We ran LDA on S-site Cl in cubic HgZn3S4 (P-43m, No. 215) (1 out of 16) and found that its calculated maximum gap around the Fermi energy is 1.006 eV and its calculated ε(lowest unoccupied) − ε(highest occupied) is 0.000 eV.
When neutral Cu at an interstitial site in rhombohedral YSc2AlO6 (R3, No. 146) (supercell size: 40 atoms) is calculated with PBEsol, the calculated maximum gap around the Fermi energy is 1.923 eV and the calculated ε(lowest unoccupied) − ε(highest occupied) is 0.247 eV.
We ran vdW-DF-cx on a neutral Te vacancy in K2BeGeTe4 (I-4) (32-atom cell) and found that its calculated maximum gap around the Fermi energy is 0.973 eV and its calculated ε(lowest unoccupied) − ε(highest occupied) is 0.973 eV.
We ran evGW0@PBEsol on a neutral vacancy on the Se sublattice in tetragonal germanium diselenide (GeSe2) (I-42d, No. 122) (supercell size: 30 atoms) and found that its calculated maximum gap around the Fermi energy is 2.237 eV and its calculated ε(lowest unoccupied) − ε(highest occupied) is 2.237 eV. Experiment gives undoped GeSe2 (amorphous) an optical gap of 2.2 eV (optical absorption).
When a neutral Te self-interstitial in rhombohedral MgZn6Te7 (R3m, No. 160) (supercell size: 42 atoms) is calculated with HSE06, the calculated maximum gap around the Fermi energy is 2.207 eV and the calculated ε(lowest unoccupied) − ε(highest occupied) is 2.207 eV.
We ran HSE06 on tetragonal tungsten(VI) oxide (WO3) (P-42_1m, No. 113) and found that its calculated maximum gap around the Fermi energy is 2.460 eV and its calculated ε(lowest unoccupied) − ε(highest occupied) is 2.460 eV. Measurements on WO3 (P21/c) find a band gap of 2.8 eV (n-type).
We ran WC on rock-salt MgSe (Fm-3m) and found that its calculated maximum gap around the Fermi energy is 1.924 eV and its calculated ε(lowest unoccupied) − ε(highest occupied) is 1.924 eV. Experimentally, MgSe (zinc blende, F-43m) has a band gap of 4.05 eV (300 K).
When K-site Rb in monoclinic KIBr6 (C2/m, No. 12) (1 out of 4) is calculated with ωB97X, the calculated maximum gap around the Fermi energy is 5.937 eV and the calculated ε(lowest unoccupied) − ε(highest occupied) is 5.937 eV.
When F-site Br (site 2 of 5) in monoclinic CsBC2F8 (P2_1/m, No. 11) (1 out of 16) is calculated with HSE06, the calculated maximum gap around the Fermi energy is 6.802 eV and the calculated ε(lowest unoccupied) − ε(highest occupied) is 6.802 eV.
When trigonal SrBi2O6 (P-31m, No. 162) is calculated with RS-DDH, the calculated maximum gap around the Fermi energy is 3.473 eV and the calculated ε(lowest unoccupied) − ε(highest occupied) is 3.473 eV. In the lab, it shows an optical gap of 1.93 eV (diffuse reflectance).
When Hg-site Ge in cinnabar-type mercury selenide (1 out of 12) is calculated with r2SCAN50, the calculated maximum gap around the Fermi energy is 2.776 eV and the calculated ε(lowest unoccupied) − ε(highest occupied) is 2.776 eV. Measurements on undoped HgSe (F-43m) find a band gap of 0.0 eV (zero-gap material).
We ran PBEsol on monoclinic MgCd5Te6 (P2, No. 3) and found that its calculated maximum gap around the Fermi energy is 0.890 eV and its calculated ε(lowest unoccupied) − ε(highest occupied) is 0.890 eV.
We ran HSE06 on O-site S (next to 2 Al and 1 Ti) in β-aluminum titanate (1 out of 30) and found that its calculated maximum gap around the Fermi energy is 3.859 eV and its calculated ε(lowest unoccupied) − ε(highest occupied) is 3.859 eV.
We ran GW (G0W0@r2SCAN) on a neutral Sr vacancy (5-fold site) in SrSnO3 (C2221) (40-atom cell) (remark: doubtful) and found that its calculated maximum gap around the Fermi energy is 2.657 eV. When undoped SrSnO3 (perovskite, Pnma) is measured, the optical gap is 4.06 eV.
When Zn-site Cd in tetragonal MgHg2Zn2Se5 (I-4m2, No. 119) (1 out of 10) is calculated with DD-r2SCANH, the calculated maximum gap around the Fermi energy is 1.605 eV and the calculated ε(lowest unoccupied) − ε(highest occupied) is 1.605 eV.
We ran HSE06 on Pt-site Ag (site 1 of 2) in trigonal Ti3Pt2NiSi3 (P3m1, No. 156) (1 out of 8) and found that its calculated maximum gap around the Fermi energy is 1.115 eV and its calculated ε(lowest unoccupied) − ε(highest occupied) is 0.000 eV.
We ran BLYP on rhombohedral LiLa2FeO6 (R-3, No. 148) (remark: not the ground state) and found that its calculated maximum gap around the Fermi energy is 0.690 eV and its calculated ε(lowest unoccupied) − ε(highest occupied) is 0.690 eV.
We ran MS2 on P-site S (site 6 of 6) in orthorhombic InGa3Al2P6 (Pmm2, No. 25) (8.33% S doping) and found that its calculated maximum gap around the Fermi energy is 1.553 eV and its calculated ε(lowest unoccupied) − ε(highest occupied) is 0.000 eV.
When an isolated sheet of AlAsSiS is calculated with HSE06, the calculated maximum gap around the Fermi energy is 2.431 eV and the calculated ε(lowest unoccupied) − ε(highest occupied) is 2.431 eV.
When Cl-site Se in orthorhombic SnClI (Pnma, No. 62) (1 out of 8) is calculated with r2SCAN+rVV10, the calculated maximum gap around the Fermi energy is 2.153 eV and the calculated ε(lowest unoccupied) − ε(highest occupied) is 0.000 eV.
When orthorhombic MgAuCuO4 (Imma, No. 74) is calculated with r2SCAN, the calculated maximum gap around the Fermi energy is 0.425 eV and the calculated ε(lowest unoccupied) − ε(highest occupied) is 0.191 eV.
We ran HSE06 on stannite CuZn2InS4 (I-42m, No. 121) and found that its calculated maximum gap around the Fermi energy is 2.060 eV and its calculated ε(lowest unoccupied) − ε(highest occupied) is 2.060 eV.
We ran HSE06 on tetragonal NaBaAgSnS4 (I-4, No. 82) and found that its calculated maximum gap around the Fermi energy is 2.270 eV and its calculated ε(lowest unoccupied) − ε(highest occupied) is 2.270 eV.
We ran M05 on a neutral As self-interstitial in trigonal Ga9NAs8 (P31m, No. 157) (supercell size: 36 atoms) and found that its calculated maximum gap around the Fermi energy is 1.509 eV, its calculated ε(lowest unoccupied) − ε(highest occupied) is 1.509 eV, its total spin moment m_s of the cell is 1 μB and its largest on-site spin moment is 0.312 μB.